First-principles data

C3 Ge1 Si4 [Cm, #8], (010) facet, slab thickness = 8.1 Å by DFT-PBE -> EA 4.22 eV
1T-Sc2CCl2 [P-3m1, #164], two-dimensional (2D) nanosheet, 2-layer slab by rVV10 -> EA 5.22 eV
bismuth bromide, two-dimensional (2D) nanosheet by WC -> EA 4.28 eV
Hf1 Pt1 S4 [P2/m, #10], two-dimensional (2D) nanosheet, 3-layer slab by PBE+D3(BJ) -> EA 5.14 eV
ordered Ga0.8Al0.2P [Imm2, #44], (100) facet, slab thickness = 3.9 Å by revPBE -> EA 3.56 eV
m-zirconia, (010) facet, slab thickness = 7.8 Å by DFT-PBE -> EA 1.48 eV [measured: ZrO2 (phase not stated): electron affinity 2.5 eV]
diamond cubic silicon, (111) facet, slab thickness 9.5 Å, H-passivated by revTPSS -> EA 3.78 eV
zinc blende aluminum nitride, (110) facet, slab thickness = 18.6 Å by DFT-PBEsol -> EA 2.98 eV [measured: AlN (wurtzite, P63mc): electron affinity 1.9 eV (298 K)]
cesium strontium bromide [Pnma, #62], (001) facet, slab thickness = 8.1 Å by DFT-PBEsol -> EA 2.21 eV
Bi1 Cl1 O2 Sr1 [Cmcm, #63], (100) facet, slab thickness = 8.5 Å by r2SCAN+D3(BJ) -> EA 3.93 eV
4H-gallium selenide, two-dimensional (2D) nanosheet, 2-layer slab by DFT (LDA) -> EA 4.28 eV [measured: GaSe (phase not stated): electron affinity 3.35 eV]
Hg1 Mn1 Se1 Te1 [P3m1, #156], (11-20) facet, slab thickness = 6.6 Å by DFT-HSE06 (remark: not the ground state; doubtful: this k-mesh is coarse for a metal) -> EA 4.01 eV
ordered Cd0.75Zn0.25S0.5Se0.5 [R3m, #160], (11-20) facet, slab thickness = 6.2 Å by PBE+D3 -> EA 3.81 eV
InGaAsP [Pmc21], (010) surface, 7.2 Å film by DFT-PBE -> EA 3.78 eV
titanium disulfide [Pca21, #29], (110) facet, slab thickness = 12.7 Å by DFT-PBE -> EA 4.92 eV
chalcopyrite silver gallium selenide, (110) facet, slab thickness = 8.4 Å by PBEsol+D3 -> EA 4.31 eV
SnSSe [C2/m], sheet, 2 layers by PBEsol+D3(BJ) -> EA 5.33 eV
SiO2, (001) film, about 7 Å thick by r2SCAN+rVV10 -> EA 4.36 eV
copper gallium sulfide [Pmn21, #31], (100) facet, slab thickness = 7.5 Å by PBE+D3 -> EA 4.11 eV
chromium niobate [I-4m2, #119], (100) facet, slab thickness = 3.9 Å by DFT-r2SCAN -> EA 4.17 eV
ordered SbSBr0.5I0.5 [Pmn21, #31], two-dimensional (2D) nanosheet, 2-layer slab by DFT (LDA) -> EA 4.33 eV
ordered BiSbSe1.5Te1.5 [C2/m, #12], two-dimensional (2D) nanosheet, 2-layer slab by r2SCAN+D4 -> EA 4.61 eV
ordered GaSe0.5S0.5 [P3m1, #156], two-dimensional (2D) nanosheet, 1L nanosheet by DFT-r2SCAN (remark: doubtful) -> EA 3.72 eV
BiSb [R3m], (11-20) surface, 11.1 Å film by DFT-HSE06 (remark: doubtful: the step to a band edge, which was taken from another method's bands, may not hold here) -> EA 4.20 eV
Ga2Al2P3As [Cm], (010) surface, 5.9 Å film by WC -> EA 4.45 eV
As1 In3 P1 Sb1 [Imm2, #44], (010) facet, slab thickness = 8.7 Å by PBEsol+D3(BJ) -> EA 3.91 eV
antifluorite sodium telluride, (311) facet, slab thickness = 8.7 Å by HSE06@PBE -> EA 2.36 eV
SiGe2N4 [P21/m], (010) surface, 4.5 Å film by DFT-PBEsol -> EA 5.53 eV
Ge1 S2 Se4 Sn2, two-dimensional (2D) nanosheet by DFT-PBEsol (remark: doubtful) -> EA 5.38 eV
Al3SbAs2 [P3m1], (11-20) surface, 8.3 Å film by HSE06@PBE -> EA 3.91 eV
boron nitride [P-6m2, #187], two-dimensional (2D) nanosheet, 3-layer slab by DFT-PBEsol -> EA 1.61 eV [measured: BN (cubic, F-43m): electron affinity -0.3 eV]
ordered W0.5Mo0.5Se2 [Pmma, #51], two-dimensional (2D) nanosheet, 1L nanosheet by HSE06@PBE -> EA 3.30 eV